Simulation summary

| Crystal | Case | Functional | Remark | Result |
|---|---|---|---|---|
| a-HfO2 slab with 6.7 surface OH per nm² | reaction O-H* + Hf(MeCp)2Me2 → O-Hf(MeCp)2Me* + CH4 (Hf(MeCp)2Me2 = dimethylbis(methylcyclopentadienyl)hafnium) at a full inhibitor layer of aniline (bound by aniline + OH* → C6H6N* + H2O; 4.2 per nm²), lateral cell area: 1.19 nm² | optB88-vdW//r2SCAN+rVV10 | not checked against measurements; crowded by its periodic images; from a constrained structure, not a true saddle; one patch of a glass that a learned potential made | surface reaction barrier starting from the adsorbed state 5.15 eV |
| bare tungsten(110) | reaction Si2Cl6 → Si2Cl5* + Cl*, lateral cell area: 1.13 nm² | r2SCAN+rVV10 | this method missed its lab check on barriers; a lower, reacted state exists | surface reaction barrier starting from the adsorbed state 0.16 eV |
| methylated amorphous SiO2 (a model of SiOCH), with 2.8 Si-CH3 and 1.4 OH per nm² | reaction O-H* + Ta(NMe2)5 → O-Ta(NMe2)4* + HNMe2 (Ta(NMe2)5 = pentakis(dimethylamido)tantalum), 1.45 nm² cell | r2SCAN+rVV10 | this method missed its lab check on barriers; one patch of a glass that a learned potential made; the slab may have a lower form | surface reaction barrier starting from the adsorbed state 0.08 eV; saddle-point energy relative to the isolated reactants -0.88 eV |
| clean (2×1)-reconstructed Si0.25Ge0.75(001) under −3.0% epitaxial strain, matched to Si | reaction GeH4(g) → GeH3* + H* (dissociative adsorption) at the two atoms of one dimer (bare Si and bare Si), 2.36 nm² slab cell | HSE06-D3(BJ)//r2SCAN+rVV10 | r2SCAN+rVV10 missed its lab check on barriers; one random arrangement of the alloy; other bonds change too; the saddle covers only part of the step | barrier height referenced to the adsorbed state 0.41 eV; energy of the transition state above the separated reactants -0.12 eV |
| Si(110) surface with all other surface sites capped by H | reaction SiHCl3(g) → SiHCl2* + Cl* (dissociative adsorption) at two bonded surface atoms (bare Si and bare Si), 1.25 nm² slab cell | r2SCAN+rVV10 | this method missed its lab check on barriers | barrier height referenced to the adsorbed state 0.19 eV; energy of the transition state above the separated reactants -0.18 eV; barrier for the reverse reaction 2.20 eV; overall energy barrier (largest rise from any state to a later one) 0.19 eV |
| clean Si(001)-2×1 whose outermost atomic layer is As | reaction Al (adatom) + As (top layer) → Al (top layer) + As (adatom) (an adatom's exchange into the top layer), 2.36 nm² slab cell | HSE06-D3(BJ)//r2SCAN+rVV10 | not checked against measurements; a lower path may exist | reaction barrier 1.49 eV; barrier for the reverse reaction 1.03 eV |
| otherwise H-covered Si(001)-2×1 | reaction GeH3* + H* → GeH2* + H2(g) (elimination from an adsorbed fragment; the group's H leaves with the other site's H) at the two atoms of one dimer (Ge-GeH3 and Ge-H), 2.36 nm² cell | RPBE//r2SCAN+rVV10 | not checked against measurements; may be too high, as the path was followed without spin | reaction barrier 1.84 eV |
| H-passivated AlN(0001) (2×2) surface with N adatoms | reaction Mg(C5H5)2(g) + H* → MgC5H5* + C5H6(g) (exchange with a surface group; the molecule's C atom bonds to the surface group's H atom, and the rest of the molecule stays on the surface) at a surface N adatom, 1.00 nm² slab cell | r2SCAN+rVV10 | not checked against measurements; a higher saddle may lie on the way; the saddle covers only a later part of the step | ΔE‡ (from the start of the path) 1.23 eV; energy of the transition state above the separated reactants 0.52 eV; reverse activation energy from the adsorbed products 0.57 eV; Ea,overall incl. desorption (largest energy increase from any state to a later one) 1.33 eV |
| H-covered GaN(0001), with one In atom in the nearest like top site that isn't bonded to the site | reaction H* + H* → H2(g) (recombinative desorption) at two neighbouring top atoms (Ga-H and Ga-H), 3/4 ML H, 1.05 nm² supercell | rev-vdW-DF2//r2SCAN+rVV10 | r2SCAN+rVV10 missed its lab check on barriers | reaction barrier 2.40 eV |
| O(2×1)/Mo(110) (θ = 0.50 ML, threefold hollow) | reaction WF6 → WF5* + F* (dissociative adsorption), 1.12 nm² slab cell | RPBE//r2SCAN+rVV10 | r2SCAN+rVV10 missed its lab check on barriers; a structure isn't fully relaxed | barrier height referenced to the adsorbed state 0.08 eV; energy of the transition state above the separated reactants 1.02 eV; overall energy barrier (largest rise from any state to a later one) 1.02 eV |
| clean a-InGaZnO4 | etch step (*Cl)(*O)2ZnCl → the surface without it + ZnCl2(g) (ZnCl2 leaving; once the site has reacted with 2 HCl), lateral cell area of 1.16 nm² | HSE06-D3(BJ)//r2SCAN+rVV10 | not checked against measurements; one patch of a glass that a learned potential made; the products lie above the transition state; the saddle covers only part of the step | activation energy Ea 0.05 eV |
| β-Si3N4 (0001) surface with NH2 and NH densities of 6.0 and 6.0 nm⁻², respectively | reaction N-Si(SiCl3)Cl2* + H → N-Si(SiCl3)Cl* + HCl (ligand's removal by a hydrogen atom; following N-H* + Si2Cl6 → N-Si(SiCl3)Cl2* + HCl; the grafted Si is bonded to one NH of the surface; SiCl3 = trichlorosilyl), 1.50 nm² slab cell | ωB97M-V//r2SCAN+rVV10 | not checked against measurements | barrier height referenced to the adsorbed state 0.76 eV; energy of the transition state above the separated reactants 0.81 eV; reverse activation energy from the adsorbed products 0.74 eV; Ea,overall incl. desorption (largest energy increase from any state to a later one) 0.81 eV |
| bare Cu2O(111) surface | ligand transfer O* + Hacac → O-H* + acac*, which hands acac to a top Cu atom (originally bonded to 1 O), lateral cell area of 1.24 nm² | RPBE//r2SCAN+rVV10 | not checked against measurements | E(TS) − E(adsorbed state) 0.09 eV; ΔETS (relative to the separated reactants) -0.33 eV; reverse activation barrier, Ea,rev -0.01 eV |
| otherwise H-covered Si(001) with a (2×1) reconstruction | reaction SiHCl3(g) → SiHCl2* + Cl* (dissociative adsorption; SiHCl2 goes to the As atom and Cl to the Si atom) at the two atoms of one dimer (bare Si and bare As), 2.36 nm² slab cell | HSE06-D3(BJ)//r2SCAN+rVV10 | r2SCAN+rVV10 missed its lab check on barriers | barrier height referenced to the adsorbed state 0.88 eV; energy of the transition state above the separated reactants 0.37 eV; overall energy barrier (largest rise from any state to a later one) 0.88 eV |
| methylated silica glass (SiCOH) with three Si atoms for every two methyl groups (simulation cell Si27C18O45H54) | reaction Si-CH3 + NH3 → Si-NH2 + CH4 of one molecule with one Si-CH3 bond, via the lowest-energy TS located among the bonds studied | r2SCAN on r2SCAN+rVV10 geometries | barely checked against measurements; the glass is a bond-switching model; probably about 0.2 eV too low, to judge by coupled cluster on molecules | Ea (from the molecule's lowest state next to the bond) 1.47 eV |
| otherwise bare Si(001)-(2×1) with one Sn atom immediately beneath the site | reaction H* + H* → H2(g) (recombinative desorption) at neighbouring atoms of two dimers in one row (Si-H and Si-H), 2.36 nm² slab cell | RPBE//r2SCAN+rVV10 | r2SCAN+rVV10 missed its lab check on barriers | reaction barrier 1.62 eV; reverse activation energy from the adsorbed products 0.37 eV |
| surface-fluorinated wurtzite ZnO(10-10), θ(F) = 11.9 nm⁻² | ligand transfer F* + SiCl4 → Cl* + SiFCl3, which hands Cl to a top Zn atom (originally bonded to 4 F and 1 O), lateral cell area of 1.34 nm² | HSE06-D3(BJ)//r2SCAN+rVV10 | r2SCAN+rVV10 missed its lab check on barriers; the surface is metastable, as it has a lower form | E(TS) − E(adsorbed state) 0.61 eV; ΔETS (relative to the separated reactants) 0.05 eV; reverse activation energy from the adsorbed products 1.60 eV; Ea,overall (largest rise from any state to a later one, incl. desorption) 0.61 eV |
| a-Al2O3 slab with 7.2 surface OH per nm² | reaction [C2H5O]* + Mo(PhEt)2 → [C2H5O]Mo(PhEt)* + PhEt (Mo(PhEt)2 = bis(ethylbenzene)molybdenum) at a full inhibitor layer of ethanol (bound by EtOH + OH* → C2H5O* + H2O; 5.4 per nm²), lateral cell area: 1.11 nm² | optB88-vdW//r2SCAN+rVV10 | not checked against measurements; an unconfirmed saddle; crowded by its periodic images; one patch of a glass that a learned potential made; the slab has a lower form | surface reaction barrier starting from the adsorbed state 2.75 eV |
| amorphous Si2N2O substrate exposing 1.7 NH2, 3.4 OH and 3.4 NH sites per square nanometer | reaction O-H* + Si3H8 → O-SiH(SiH3)2* + H2, lateral cell area: 1.18 nm² | rev-vdW-DF2//r2SCAN+rVV10 | r2SCAN+rVV10 missed its lab check on barriers; its edge-sharing tetrahedra may be unusually reactive; one patch of a glass that a learned potential made; the slab has a lower form | surface reaction barrier starting from the adsorbed state 1.41 eV; saddle-point energy relative to the isolated reactants 0.89 eV |
| 4H-SiC(0001), with one H on each top Si atom | reaction Si-H* + SiMe3(NMe2) → Si-SiMe3* + HNMe2 (ligand exchange on a hydrogen-ended surface), 0.98 nm² cell | RPBE//r2SCAN+rVV10 | not checked against measurements; on the hexagonally stacked one of this polytype's two terraces | barrier height referenced to the adsorbed state 3.14 eV; energy of the transition state above the separated reactants 3.38 eV; reverse activation energy from the adsorbed products 1.92 eV; Ea,overall incl. desorption (largest energy increase from any state to a later one) 3.38 eV |
| Ge(100)-(2×1):H with one H per dimer atom | etch step (*Ge)2(*GeH)GeH + HF(g) + H2O(g) → (*Ge)(*GeH)GeHF + *GeH + H2O(g) (HF breaking the Ge-Ge back bond, with H2O as the proton's relay), periodic slab with a lateral area of 1.28 nm² | rev-vdW-DF2//r2SCAN+rVV10 | r2SCAN+rVV10 missed its lab check on barriers | E_act (adsorbed reactants → TS) 1.64 eV; ΔETS vs. isolated reactants 0.91 eV; reverse activation energy relative to the adsorbed products 0.93 eV |
| otherwise H-covered GaN(0001), with one Al atom in the nearest like top site that isn't bonded to the site | reaction NH3(g) + CH3* → NH2* + CH4(g) (exchange with a surface group; the molecule's H atom bonds to the surface group's C atom, and the rest of the molecule stays on the surface) at a surface Ga atom, H on three top atoms in four, a neighbouring Ga bears H, 1.05 nm² cell | rev-vdW-DF2//r2SCAN+rVV10 | not checked against measurements | barrier height referenced to the adsorbed state 1.47 eV; energy of the transition state above the separated reactants -0.32 eV; reverse activation energy from the adsorbed products 0.22 eV |
| wurtzite CoO(0001) with 5.7 bridging OH per nm² (a model of cobalt's native oxide) | reaction Ru(dmbd)(CO)3 → C9H9O3Ru* + H* (by C-H scission; Ru(dmbd)(CO)3 = tricarbonyl(2,3-dimethylbutadiene)ruthenium), 1.40 nm² cell | rev-vdW-DF2//r2SCAN+rVV10 | r2SCAN+rVV10 missed its lab check on barriers; a lower path may exist; this method nearly closes the oxide's gap | surface reaction barrier starting from the adsorbed state 0.97 eV; saddle-point energy relative to the isolated reactants 0.47 eV |
| chlorinated rutile TiO2(110) (2.6 terminal Cl/nm², 2.6 bridging Cl/nm²) | etch step *TiCl2 + *O + HF(g) + HF(g) → *TiCl2-F + *O-H + HF(g) (HF splitting its H-F bond over TiCl2 and O, with a second HF as the proton's relay), site with one Ti having initial d(Ti–O) = 1.83, 1.84, 1.96, 2.01 Å and d(Ti–Cl) = 2.47, 2.50 Å, cell area 1.15 nm² | ωB97M-V//r2SCAN+rVV10 | not checked against measurements; a barrierless path may exist; a higher saddle may lie on the way; includes the strain of a crowded layer; sensitive to the slab's thickness; the barrier may be largely the molecule's release from another site; the saddle covers only a later part of the step | E(TS) − E(adsorbed state) 1.68 eV; ΔETS (relative to the separated reactants) -0.10 eV |
| a-Ta2O5 slab with 4.7 surface OH per nm² | reaction HfCp2Cl2 → HfC10H10Cl* + Cl* (HfCp2Cl2 = dichlorobis(cyclopentadienyl)hafnium), lateral cell area: 1.27 nm² | HSE06-D3(BJ)//r2SCAN+rVV10 | r2SCAN+rVV10 missed its lab check on barriers; one patch of a glass that a learned potential made; the slab has a lower form | surface reaction barrier starting from the adsorbed state 0.79 eV; saddle-point energy relative to the isolated reactants -0.95 eV |
| TiN(111), with a full layer of O in the places of the next N, and H on one O in three, carrying the product of O-H* + RuCp2 → O-Ru(C5H5)* + CpH | reaction Ru(C5H5)* + H2 → RuH* + CpH, lateral cell area: 0.93 nm² | RPBE//r2SCAN+rVV10 | not checked against measurements; a higher saddle may lie on the way; an unconfirmed saddle; its electronic state is in doubt; the saddle covers only an earlier part of the step | surface reaction barrier starting from the adsorbed state 2.33 eV; saddle-point energy relative to the isolated reactants 2.34 eV |
| Re(0001) with 1.0 Cl/nm² on the terrace | etch step *ReCl2 + *Cl → ReCl3(g) (the Re is an adatom, and takes Cl from the terrace), lateral cell area of 1.05 nm² | r2SCAN+rVV10 | not checked against measurements; a higher saddle may lie on the way | activation energy Ea 1.15 eV; reverse activation energy from the adsorbed products 0.10 eV |
| amorphous SiOCN with 11 at.% H (Si40O40N18C10H14 model) | reaction Si-N + H2O → Si-OH + H-N of one molecule with one Si-N bond, via the lowest-energy TS located among the bonds studied | r2SCAN+rVV10 | barely checked against measurements; the glass is a bond-switching model; probably about 0.2 eV too low, to judge by coupled cluster on molecules; the attacked bond doesn't fully break | Ea (from the molecule's lowest state next to the bond) 0.78 eV |